Calculated properties

At the PET-OMAD-S (machine-learned potential) level, monoclinic AlGePSr2 (#11) shows a V/N of 26 Å3/atom.

According to PET-OMat-S (machine-learned potential), tetragonal AgAsLi2S4 (#121) ((100) biaxial strain, ε = +1.5%) has a V/N of 22 Å3/atom.

At the MACE-MPA-0 (machine-learned potential) level, NaSr2AcSe4 (P2/m) shows a V/N of 31 Å3/atom.

According to DFT (PBEsol), rhombohedral Ba2O9SrW2 (#166) has a V/N of 14 Å3/atom.